monoclinic N₂Ta (No. 12)
functional: r2SCAN meta-GGA
theoretical band gap: 0.00 eV

orthorhombic Cu₃O₃Y (No. 52)
functional: HSE06 hybrid DFT
theoretical band gap: 2.95 eV

Li5(O2)6 (P2/m)
functional: HSE06 hybrid DFT
theoretical band gap: 0.00 eV

orthorhombic Se₅Sn₂Sr (No. 56)
functional: r2SCAN meta-GGA
theoretical band gap: 1.22 eV